DFT results

WRu₆Ti₅ intermetallic in #65
functional: LDA
DOS within ~0.4 eV of EF: 0.750 states/eV per atom

MoCu₃RuNi₃ intermetallic in #25
functional: vdW-DF
DOS within ~0.4 eV of EF: 1.128 states/eV per atom

CaUSi4 in I-4m2
functional: GGA-PBEsol
DOS within ~0.4 eV of EF: 1.166 states/eV per atom
electron spin polarization in an energy window around EF: 37.13 %
max. atomic spin moment ms: 1.626 μB
configurational energy (Pmma ordering taken as zero): 11.46 meV per atom

Zr₄Pt₇Ge₆ (zirconium platinum germanide) in #229, under 2.5 GPa
functional: r²SCAN
DOS within ~0.4 eV of EF: 0.696 states/eV per atom

mu-Nb₇Ni₆, ε = +2% along [11̄00], all other strain components zero
functional: r²SCAN
DOS within ~0.4 eV of EF: 1.019 states/eV per atom
E_strain: 5.396 meV per atom
axial stress under uniaxial loading (tensile positive): 6.507 GPa

Zr8Cu2AsP in P4/m
functional: r²SCAN
DOS within ~0.4 eV of EF: 0.831 states/eV per atom

Ge₆Si₅C₃ in #8
functional: BEEF-vdW
DOS within ~0.4 eV of EF: 0.059 states/eV per atom

Ba₂Mg₄PdPt intermetallic in #6
functional: HSEsol
DOS within ~0.4 eV of EF: 0.463 states/eV per atom

NbMoSeTe₃ in #187, -0.75% uniaxial deformation along [11̄00]
functional: LAK
DOS within ~0.4 eV of EF: 0.533 states/eV per atom

CoMn in P4/mmm, on the lattice of IrMn
functional: LDA
DOS within ~0.4 eV of EF: 1.648 states/eV per atom
max. atomic spin moment ms: 2.263 μB

La₃Ni₂S₆ (lanthanum nickel sulfide) in #139
functional: r²SCAN+rVV10+SOC
DOS within ~0.4 eV of EF: 0.462 states/eV per atom

Mg₃NbIr₄ intermetallic in #123
functional: HSE
DOS within ~0.4 eV of EF: 0.215 states/eV per atom

Hf10Al6N in P-31m, on the lattice of Hf10Ga6N
functional: r²SCAN
DOS within ~0.4 eV of EF: 0.648 states/eV per atom

Ta₆Nb₆PdPt₃ intermetallic in #146
functional: OFR2
DOS within ~0.4 eV of EF: 1.023 states/eV per atom

Ba₂PdGa₃ intermetallic in #69
functional: r²SCAN
DOS within ~0.4 eV of EF: 0.646 states/eV per atom

Cu₇Ni intermetallic in #225
functional: BEEF-vdW
DOS within ~0.4 eV of EF: 0.360 states/eV per atom

MnNi intermetallic in #123, at the lattice parameters of MnPd
functional: r²SCAN
DOS within ~0.4 eV of EF: 0.579 states/eV per atom
max. atomic spin moment ms: 4.107 μB

TaNb2ReS8 in P-6m2
functional: LDA (VWN)
DOS within ~0.4 eV of EF: 0.638 states/eV per atom

Mo₂RhNi₈ intermetallic in #12
functional: HSE
DOS within ~0.4 eV of EF: 0.608 states/eV per atom

CrPSiO in #26, parallel magnetic moments
functional: AM05
DOS within ~0.4 eV of EF: 0.470 states/eV per atom
electron spin polarization in an energy window around EF: -12.81 %
max. atomic spin moment ms: 2.993 μB

Ta3NbMo2 in I4/mmm, I4/mmm order with 67% unlike pairs
functional: optB88-vdW
DOS within ~0.4 eV of EF: 1.006 states/eV per atom

Mn₅B₂ (manganese boride) in #15, +2% uniaxial deformation along [010]
functional: r²SCAN
DOS within ~0.4 eV of EF: 0.559 states/eV per atom
electron spin polarization in an energy window around EF: -28.88 %
max. atomic spin moment ms: 3.308 μB
E_strain: 4.749 meV per atom
axial stress under uniaxial loading (tensile positive): 4.784 GPa

HfZr₂Pt₂NiAl₃ in #44
functional: GGA-PBEsol
DOS within ~0.4 eV of EF: 0.468 states/eV per atom

Sc3UCo6Ge2 in P3m1, +3% biaxial strain in the (0001) plane
functional: HSE
DOS within ~0.4 eV of EF: 0.494 states/eV per atom
E_strain: 15.92 meV per atom
mean biaxial stress (tension positive): 6.178 GPa